Calculated properties

ThZn4C4 (I4/m, tetragonal) by PET-OMat-S (machine-learned potential) → volume 13.1 Å³/atom
TiMo5 (P2/m, monoclinic) by EAM (force field) → volume 15.9 Å³/atom